formula, method, remark, result
amorphous Si30Ge12Te58, r2SCAN+rVV10, a learned potential made the glass; its conductivities tend to be high, "κ_min (Cahill-Pohl, 300 K) 0.28 W/m·K; high-temperature amorphous limit of thermal conductivity (Cahill–Pohl) 0.28 W/m·K; compressional wave velocity 2.50 km s⁻¹; transverse speed of sound 1.38 km s⁻¹"
amorphous Hf50Al30Ta20 oxide, r²SCAN, a learned potential made the glass, total dielectric constant (electronic + ionic) 16.010